- Mg$_3$ZnO$_4$ (magnesium zinc oxide) (No. 221): r²SCAN net magnetization 0.0 μ_B/atom
- ScCo2SiC (Cmcm): r²SCAN net magnetization 0.0 μ_B/atom
- Ba$_5$Ta$_4$O$_{15}$ (barium tantalum oxide) (No. 164): r²SCAN net magnetization 0.0 μ_B/atom
- AlVO$_4$ (aluminum vanadium oxide) (No. 2): r²SCAN net magnetization 0.0 μ_B/atom
- BaInGaO$_4$ (barium indium gallium oxide) (No. 62): r2SCAN+rVV10 net magnetization 0.0 μ_B/atom
- Sr$_2$ThP$_2$ (strontium thorium phosphide) (No. 164): r2SCAN+rVV10 net magnetization 0.0 μ_B/atom
- Na-Li-Ag compound NaLi$_2$Ag (No. 123): LDA net magnetization 0.0 μ_B/atom
- CaBe$_2$As$_2$ (calcium beryllium arsenide) (No. 164): r2SCAN+rVV10 net magnetization 0.0 μ_B/atom
- Ba$_2$GaSbO$_6$ (No. 225): r²SCAN net magnetization 0.0 μ_B/atom
- RhOF (No. 59): r2SCAN+D4 net magnetization 0.0 μ_B/atom
- Lu-Ni-Ga compound LuNi$_4$Ga$_2$ (No. 136): r²SCAN net magnetization 0.0 μ_B/atom
- PrFe$_2$Si$_2$ (praseodymium iron silicide) (No. 139): r²SCAN (remark: 4f moments left out) net magnetization 1.0 μ_B/atom
- Th$_3$Sb (thorium antimonide) (No. 221): GGA-PBE net magnetization 0.0 μ_B/atom
- Na3Dy5Cl18 (P3): r2SCAN+rVV10 (remark: 4f moments left out) net magnetization 0.0 μ_B/atom
- Cs5Mo4O13(OH)3 (R3): r²SCAN net magnetization 0.0 μ_B/atom
- BaAgSb (P4/nmm): r2SCAN+rVV10 net magnetization 0.0 μ_B/atom
- Y$_2$SiI (No. 164): r²SCAN net magnetization 0.0 μ_B/atom
- Pb$_2$Cd(PO$_4$)$_2$ (No. 15): r2SCAN+rVV10 net magnetization 0.0 μ_B/atom
- Sc-Pt-Al compound ScPt$_2$Al (No. 225): r²SCAN net magnetization 0.0 μ_B/atom
- Ba5Pd4As4 (Immm): r²SCAN net magnetization 0.0 μ_B/atom
- Rb$_2$ZrO$_3$ (rubidium zirconium oxide) (No. 63): r2SCAN+rVV10 net magnetization 0.0 μ_B/atom
- RuIr (Pmma): r²SCAN net magnetization 0.0 μ_B/atom
- gamma-CuI (No. 216): PBE0 net magnetization 0.0 μ_B/atom
- CaRh2B2 (Fddd): r2SCAN+rVV10 net magnetization 0.0 μ_B/atom
- Cs$_2$Pt$_3$Ge$_4$ (cesium platinum germanide) (No. 72): r2SCAN+rVV10 net magnetization 0.0 μ_B/atom
- NiSe (nickel selenide) (No. 160): r²SCAN net magnetization 0.0 μ_B/atom
- AcS (Cmcm): r²SCAN net magnetization 0.0 μ_B/atom
- SrNi$_2$Ge$_2$ (strontium nickel germanide) (No. 139): r2SCAN+rVV10 net magnetization 0.0 μ_B/atom
- Y$_2$O$_2$Se (No. 164): HSE net magnetization 0.0 μ_B/atom
- CsTa2CP2 (P4/mmm): GGA-PBE net magnetization 0.0 μ_B/atom
- HeY3Zr5C7 (Pmmm): r²SCAN net magnetization 0.0 μ_B/atom
- MgI2 (P42/nmc): r2SCAN+rVV10 net magnetization 0.0 μ_B/atom